| Crystal | Space group | Functional | Theoretical band gap [eV] |
|---|---|---|---|
| Tc3Sc2Si | No. 166 | r2SCAN meta-GGA | 0.0 |
| ZnGa2SnAs4 | I-42m | HSE06+D3 | 1.2 |